DFT results

We ran DFT (PBEsol) on Gd on the Th site in Rb2CaThSe4 in No. 10 (site fraction 1/4) (remark: doubtful) and found that its net spin magnetic moment per cell is 6.618 Bohr magnetons and its largest atomic spin magnetic moment is 6.895 Bohr magnetons. We ran hybrid DFT (HSE06) on SrCaCr2O8 in No. 119 and found that its V/N is 14.7 Å^3/atom. We ran DFT (PBEsol) on neutral antisite Ag on the Ti sublattice (next to 4 Ag and 8 Ti) in Ti4AuAg in No. 123 (24-atom host supercell, chemical potentials taken from the elemental phases) and found that its energy of formation is 0.79 eV. We ran vdW-DF-cx on InAlNSb in P3m1 and found that its near-Fermi-level density of states (DOS, window half-width ≈ 0.2 eV) is 0.225 states/eV per atom. When the (0001) surface plane of CaY3 in No. 194 (11.4 Å thick) is calculated with DFT-LDA, the near-Fermi-level density of states (DOS, window half-width ≈ 0.2 eV) is 2.515 states/eV per atom. We ran DFT (r2SCAN) on Sc2TiZnN in No. 123 and found that its V/N is 15.8 Å^3/atom. We ran hybrid DFT (HSE06) on Ti on the vanadium site in Ca3V2O8 in No. 12 (site fraction 1/8) and found that its unit-cell edge length a is 10.20 Å, its lattice parameter b is 5.518 Å, its c-axis lattice parameter is 6.697 Å, its average nearest-neighbor distance at the 4-coordinate dopant site is 1.812 Å and its atomic volume change ΔΩ/Ω0 is 2.375 %. When a neutral As vacancy in Y2CuZnAs2O2 in P-4m2 (32-atom cell, from the pure elements) is calculated with hybrid DFT (HSE06) (remark: doubtful: it includes the strain energy of another functional's geometry), the energy of formation is 1.30 eV.